reduced-density amorphous InGaZnO4 (ρ = 5.53 g cm⁻³), O atom (bonded to 1 In, 2 Ga and 1 Zn; 3.51 Å from the defect) at an O vacancy (charge 0; the missing O was bonded to 2 In and 1 Ga; nearest metals In at 1.5 Å, Ga at 1.7 Å, In at 2.5 Å, Zn at 3.2 Å and In at 3.5 Å) / LAK on r²SCAN geometries (remark: such values missed their lab check; a learned potential made the glass) / quadrupole coupling C_Q of ¹⁷O -3.34 MHz
amorphous indium gallium zinc oxide with an atomic ratio of In:Ga:Zn = 2:2:1, O atom (bonded to 3 In and 1 Zn at 1.94 to 2.29 Å), defect-free, quenched sample 1 / r²SCAN with semicore states (remark: such values missed their lab check; a learned potential made the glass) / quadrupole coupling C_Q of ¹⁷O -2.58 MHz